Formula	Symmetry	Functional	Magnetisation [T]	Spin polarisation at Fermi level [%]
cubic Sc4Bi3	I-43d	r²SCAN+rVV10	0.20	98
hexagonal VMoCo6	P-6m2	r2SCAN meta-GGA	0.39	-29
MnTeSe4	C2/m	r²SCAN+rVV10	0.24	87
monoclinic Sr8Cu8O17	C2/m	r2SCAN meta-GGA	0.006	-11